Simulation summary

eta-TiNi3 [P63/mmc] / rev-vdW-DF2 / C33: 375 GPa / C44: 87.2 GPa / C66: 106 GPa
kagome metal CsTi₃Bi₅ / PBE+D3 / C33: 28.2 GPa / C44: 13.9 GPa / C66: 26.1 GPa
Ni3Si [Pm-3m] / vdW-DF-cx / C33: 335 GPa / C44: 143 GPa / C66: 143 GPa
Nb₂CAs MAX phase / BLYP / C33: 313 GPa / C44: 137 GPa / C66: 96.2 GPa
RbTiO(PO4) [Pna21] / HSE06+D3 / C33: 181 GPa / C44: 59.1 GPa / C66: 49.8 GPa
ThO2 [Fm-3m] / RPBE / C33: 339 GPa / C44: 62.4 GPa / C66: 62.4 GPa [experimental value: C44 = 79.7 GPa (cubic, single crystal, 298 K)]
CeS [Fm-3m, no. 225] / AM05 / C33: 264 GPa / C44: 29.6 GPa / C66: 29.6 GPa
MgCr₂O₄ [Cmcm, no. 63] / BLYP / C33: 326 GPa / C44: 112 GPa / C66: 85.6 GPa